Ti2Pb3O7 in No. 44 was studied in r2SCAN+rVV10, where its volume per atom equals 13.8 Å^3/atom. Within r2SCAN meta-GGA, ReScCaH6 in No. 216 is found to have a volume per atom of 9.3 Å^3/atom. Within r2SCAN meta-GGA, RhCaN in No. 131 is found to have a volume per atom of 16.1 Å^3/atom. ScKTe2 in No. 166 was studied in r2SCAN+rVV10, where its volume per atom equals 31.9 Å^3/atom.